First-principles data

compound; symmetry; case; functional; remark; result
surface decomposition of CHOH* to COH* + H* on the Al termination of Al3Ta(110); -; -; rev-vdW-DF2; not checked against measurements; ΔE_rxn (species adsorbed separately) 0.68 eV
cubic diamond (carbon); -; native C interstitial, global-minimum configuration found for each charge state; DD-r2SCAN; -; "min eig(P_ij), elastic dipole tensor, q = -1, E_F − E_VBM = 0 (positive for expansion) 13.5 eV; elastic dipole P_mid (intermediate eigenvalue, positive for outward expansion of the crystal), charge -1, E_F = VBM 15.9 eV; largest principal elastic dipole component, q = -1, Fermi level referenced to and set at the VBM (positive sign for lattice dilation) 66.8 eV"
α-cristobalite SiO2(101) with 4.9 single silanols per nm²; -; band of the antisymmetric Si-O stretch of O bonded to two Si (one mode per cell) at the reacting site after the step O-H* + SiPh(OMe)3 → O-SiPh(OMe)2* + MeOH, 1.6 nm² cell; DFT (PBEsol); "not checked against measurements; the product may have lower forms; rough, from few k-points"; IR intensity per cell summed over both in-plane directions 17 km/mol
the aqueous cleavage of the Si-H bond of SiHF2-H by OH⁻; -; 3 further explicit waters, etchant at 1 mol/L, associative path; DLPNO-CCSD(T)/CBS//B3LYP-D4 plus ωB97M-V/SMD solvation; "this method missed its lab check; the change with temperature is unreliable; another path, with a much lower barrier, may be taken instead"; log₁₀(k_TST/s⁻¹) per bond (80 °C, [etchant] = 1 M) 0.2
amorphous In-Ga oxide (In:Ga = 1:1); -; "In atom (neighbours O at 2.08, 2.15, 2.16, 2.24, 2.25 and 2.31 Å; nearest metal In at 3.17 Å), defect-free, quenched sample 3"; r2SCAN ΔSCF; "not checked against measurements; a learned potential made the glass"; core-electron binding energy shift ΔCEBE of In 3d from the In mean in the defect-free film -0.13 eV
amorphous mixed oxide of indium, gallium and zinc in the atomic proportions 1:2:1; -; "O atom (bonded to 2 Ga and 1 Zn; 3.92 Å from the defect) at an O vacancy holding one H (charge +1; as H on metal; the missing O was bonded to 1 In and 2 Ga; nearest metals Ga at 1.8 Å, In at 1.9 Å, Ga at 2.2 Å, Ga at 3.6 Å and Ga at 3.7 Å)"; HSE06 on r2SCAN geometries; "such values missed their lab check; a learned potential made the glass; includes a lasting rearrangement of the glass"; ¹⁷O quadrupole coupling constant (C_Q) 4.19 MHz
Si0.5Ge0.5(100) 2×1 with a single Cl bonded to each dimer atom; -; "etch step (*Ge)(*Si)SiCl2 + HCl(g) → (*Si)SiCl3 + *GeH (HCl breaking the Si-Ge back bond; once the site has reacted with 1 Cl2), 1.22 nm² supercell"; RPBE//r2SCAN+rVV10; "not checked against measurements; includes the strain of a crowded layer; one random arrangement of the alloy; other bonds change too"; ΔE_rxn (separated reactants → product) 1.11 eV
gas-phase dissociation MoCp(NH2) → Mo(NH2) + Cp; -; -; B2GP-PLYP-D3(BJ)//ωB97X-D3(BJ); "not checked against measurements; a structure keeps a stray imaginary mode"; BDE at 0 K 4.14 eV
Mo(NH2)I4 adsorbed on Mo/N-terminated β-Mo2N(001); -; -; rev-vdW-DF2; "this method missed its lab check; some starts fell apart, so it may be short-lived"; formation energy w.r.t. Mo(s) + HI(g) + NH3(g) + H2(g) -8.15 eV
clean TiN(100); -; "reaction RuO4 → RuO3* + O* at a full inhibitor layer of N,N-dimethylaniline (bound by PhNMe2 → C8H10N* + ½ H2; 2.2 per nm²), surface cell area 1.78 nm²"; r2SCAN+rVV10; "an unconfirmed saddle; its electronic state is in doubt"; "atoms-in-molecules (AIM) charge of the reacting Ti atom at the transition state 2.04 e; atoms-in-molecules (AIM) charge of the reacting Ru atom at the transition state 1.59 e; atoms-in-molecules (AIM) charge of the reacting O atom at the transition state -1.00 e"
clean monoclinic HfO2(-111) slab; -; "Hf atom (in C9H17HfN2; bonded to 2 N and 5 C, and to 3 O of the surface) of the adsorbed product of the step HfCp(NMe2)3 → Hf(C5H5)(NMe2)2* + NMe2*, surface coverage 0.76 nm⁻²"; HSE06 ΔSCF on r2SCAN+rVV10 geometries; "not checked against measurements; the product may have lower forms; less sure for a transition metal in a compound"; hafnium 4f7/2 binding energy minus that of hafnium bonded to 3 nitrogen and 5 carbon atoms in gaseous HfCp(NMe2)3 1.22 eV
surface decomposition of SiH2I* to SiHI* + H* on the Si termination of Mo3Si(110); -; -; rev-vdW-DF2; not checked against measurements; ΔE_rxn (species adsorbed separately) -0.01 eV
S at the coincidence interface of Rh(111) with Si-terminated 3C-SiC(111); -; one solute atom per 0.75 nm², matched at 4:3 surface cells, rotated by 30°, SiC strained by 0.7% and 0.7%; DFT (PBEsol); "not checked against measurements; an idealized interface, with no sites tried inside the SiC"; lowest segregation energy, referenced to a substitutional site in bulk Rh (negative values favour segregation) -0.62 eV
GaN (gallium(III) nitride); -; F in an interstitial position, charge 0, spin 1/2, about Cs symmetry, nucleus: Ga with 1 F at 1.87 Å and 3 N at 1.90 to 1.92 Å, 3.03 Å from the atom with the most spin; PBEsol on HSE06 geometries; this charge is never the stable one; "⁶⁹Ga quadrupole coupling constant 68.8 MHz; spin density integrated over the atom's Voronoi cell 0.001 electrons"
gas-phase reaction [Ag(NH2)]2 → 2 Ag(NH2); -; -; a collision-limit estimate on PBE0-D3(BJ); not checked against measurements; "log10 of an upper bound on the high-pressure rate constant in s⁻¹ at 200 °C -1.5; log10 of an upper bound on the high-pressure rate constant in s⁻¹ at 300 °C 1.9; log10 of an upper bound on the high-pressure rate constant in s⁻¹ at 400 °C 4.2"
hydrogen-terminated germanium (111) with one Ge-H bond per top-layer atom; -; "etch step (*Ge)GeF3 + HF(g) → *GeH + GeF4(g) (HF breaking the last Ge-Ge back bond; once the site has reacted with 2 HF), cell area 1.25 nm²"; HSE06-D3(BJ)//r2SCAN+rVV10; "not checked against measurements; may include the relief of strain in an etched pit; other bonds change too"; reaction energy from separated reactants to adsorbed products 1.07 eV
CH3CH2CH2CH3 adsorbed on the Al-terminated (110) surface of γ-TiAl; -; -; optB88-vdW//rev-vdW-DF2; the same calculation in rev-vdW-DF2 missed its lab check on binding energies; "harmonic Gibbs free energy of adsorption at 10 Pa and 200 °C 0.69 eV; harmonic Gibbs free energy of adsorption at 10 Pa and 300 °C 0.91 eV; harmonic Gibbs free energy of adsorption at 10 Pa and 400 °C 1.13 eV"
Σ5 (310)[001] symmetric tilt grain boundary in bcc Mo; -; 0 K tensile test along the GB normal without lateral cell relaxation, 450 eV cutoff, 26-site bicrystal with a minimum width of 3.2 Å and a boundary every 13 Å; r2SCAN meta-GGA; "not checked against measurements; usually a few % past an instability"; highest normal stress reached in ideal tensile deformation 34.6 GPa
gas-phase reaction BiMe2(SiMe3) → BiMe2 + SiMe3; -; -; a collision-limit estimate on PBE0-D3(BJ); not checked against measurements; "log10 of an upper bound on the high-pressure rate constant in s⁻¹ at 200 °C -5.9; log10 of an upper bound on the high-pressure rate constant in s⁻¹ at 300 °C -1.6; log10 of an upper bound on the high-pressure rate constant in s⁻¹ at 400 °C 1.4"
phosphorus-doped oxide (PSG) with 1 P per 8 Si (Si32P4O74 cell); -; reaction Si-O + HBr → Si-Br + H-O of one molecule with one Si-O bond, mean value for 3 representative bonds; r2SCAN on r2SCAN+rVV10 geometries; "barely checked against measurements; the glass is a bond-switching model; probably about 0.2 eV too low, to judge by coupled cluster on molecules; at some sites the attacked bond doesn't fully break"; "E_TS (vs. free gas + empty glass) 2.19 eV; transition-state energy above the molecule's lowest state beside the bond 1.73 eV"
clean Ru(0001); -; "C atom (in C12H13Ru; bonded to H and 2 C, and to 2 Ru of the surface; one of 2 alike) of reacted (benzene)(1,3-cyclohexadiene)ruthenium (split into C12H13Ru (on Ru) and H (on Ru)), surface coverage 0.99 nm⁻²"; PBEsol ΔSCF on r2SCAN+rVV10 geometries; "its lab check passed, but had no case like this; other products may be lower"; C 1s BE (vs. E_F, one-point calibration to experiment) 284.82 eV
otherwise clean Si(001)-(2×1) surface; -; "reaction Ga(CH3)2* → GaCH3* + CH3* (decomposition of an adsorbed fragment; the group's CH3 moves to a surface Si atom that is three or more bonds from its site, and its Ga atom bonds to a surface Si atom that is two bonds from its site) at the two atoms of one dimer (Si-Ga(CH3)2 and Si-CH3), 2.36 nm² supercell"; r2SCAN+rVV10; "not checked against measurements; a state with two lone dangling bonds may have a lower, spin-polarized form"; E_rxn -1.31 eV
alpha-quartz germanium oxide; P3121; substitutional Ti on the Ge site; r2SCAN meta-GGA; this charge state isn't settled; Ti local moment for q = +3 (PAW sphere) -0.06 μB
fluorinated α-Al2O3(0001), with 15.3 F per nm²; -; ligand transfer F* + Si(CH3)4 → CH3* + SiF(CH3)3, which hands CH3 to a top Al atom (originally bonded to 3 O and 3 F), 1.37 nm² cell; rev-vdW-DF2//r2SCAN+rVV10; "not checked against measurements; a surface atom is also pulled from its site; the product has a lower form"; "reaction energy ΔE = E(separated products) − E(separated reactants) 2.27 eV; E_des(product) 0.72 eV"
elementary step Al(CH3)ClI* + * → Al(CH3)I* + Cl* on θ-CuAl2(001) with Al termination; -; -; harmonic transition-state theory on rev-vdW-DF2; this method missed its lab check on barriers; "decadic logarithm of the forward rate coefficient in s⁻¹ at 200 °C 9.4; decadic logarithm of the forward rate coefficient in s⁻¹ at 300 °C 10.1; decadic logarithm of the forward rate coefficient in s⁻¹ at 400 °C 10.5; log10 of the reverse rate coefficient in s⁻¹ per surface site at 300 °C, for unit coverages of the reacting species 10.6; log10 of the reactive sticking probability at 300 °C 0.0"
polar orthorhombic (Pca21) ZrO2 with Sr on 3.12% of the cation sites and compensating vacancies on 1.56% of the O sites; -; (001) film at +1% biaxial strain, one quasi-random Zr31SrO63 cell, single domain, axis 1 the long one and 3 along the polarization as counted from fluorite; r2SCAN+rVV10; not checked against measurements; effective piezoelectric coefficient d33,f of a clamped film along the film normal -5.47 pm/V
amorphous In-Ga-Zn oxide (In:Ga:Zn = 2:2:1); -; "In atom (with a share of the trapped electrons; neighbours O at 2.14, 2.17 and 2.20 Å; nearest metal Ga at 2.71 Å; 5.78 Å from the defect) at interstitial H (charge -1; as a hydroxyl; nearest metals Zn at 2.5 Å, In at 2.7 Å, Zn at 2.7 Å, In at 3.0 Å and Ga at 3.1 Å)"; LAK on r2SCAN geometries; "such values missed their lab check, which had only other elements; a learned potential made the glass; metals trap two of the electrons, and in HSE06 such forms are almost never as stable as charge +1"; "C_Q(¹¹⁵In) -342 MHz; η (EFG) 0.28"
clean anatase TiO2(101) with adsorbed N2; -; intact molecule, surface coverage 0.86 nm^-2; HSE06-D3//r2SCAN+rVV10; -; adsorption energy (negative if bound) -0.32 eV
Au (gold); Fm-3m; unsupported (111) film with a thickness of 0.71 nm, made, number of atomic layers: 3, T: 300 K, transport axis: [10-1]; r2SCAN meta-GGA; not checked against measurements; "Sharvin conductance per width G_Sh/W at a Fermi-level offset of -0.2 eV 8.20 G₀/nm; Sharvin conductance per width G_Sh/W at a Fermi-level offset of -0.1 eV 8.72 G₀/nm; Sharvin conductance per width G_Sh/W at a Fermi-level offset of +0.1 eV 9.04 G₀/nm; Sharvin conductance per width G_Sh/W at a Fermi-level offset of +0.2 eV 8.96 G₀/nm"
gas-phase reaction Fe(CO)4(OH2) → Fe(CO)3(OH2) + CO; -; -; ωB97M-V//PBE0-D3(BJ); "this method missed its lab check; unsure, as CCSD(T) disagrees; a ground state's spin is unsure"; "reaction enthalpy for bond cleavage at 298 K 85.8 kJ mol⁻¹; reaction Gibbs energy, Δ_rG, at T = 298 K and p = 1 bar 29 kJ mol⁻¹; reaction Gibbs energy, Δ_rG, at T = 500 K and p = 1 bar -9 kJ mol⁻¹; reaction Gibbs energy, Δ_rG, at T = 700 K and p = 1 bar -46 kJ mol⁻¹"
TiN(001)/monoclinic ZrO2(010)/TiN(001) capacitor with excess oxygen (5.5 atoms/nm²); -; "O atom (bonded to 1 Al at 2.00 Å and 5 Ti at 2.23 to 2.38 Å; bonded to the added Al; in the electrode's outer plane) at Al on N's site (2.0 Å into the monoclinic ZrO2(010) from the electrode's outer plane) in a stack"; PBEsol ΔSCF on r2SCAN geometries; "atoms' shifts narrowly missed their lab check; one small model of the interface; includes a wider rearrangement of the stack; atoms move off their sites; the shift's zero is unsure by a few tenths of an eV"; "O 1s core-level binding-energy shift ΔE_B from the mean peak position 3 to 5.5 Å from the metal in monoclinic ZrO2(010) with the defect absent 0.34 eV; initial-state contribution to the O 1s core-level shift relative to the average line 3 to 5.5 Å from the metal in defect-free monoclinic ZrO2(010) 0.90 eV; O 1s core-level shift due to final-state effects, taking as reference the mean line 3 to 5.5 Å from the metal in the defect-free monoclinic ZrO2(010) film -0.56 eV"
process SnFI2(g) + e⁻ → SnI2(g) + F⁺(g) + 2e⁻; -; -; r2SCAN-D4//ωB97X-D3(BJ); not checked against measurements; minimum energy thermochemically required for the reaction at 0 K 20.85 eV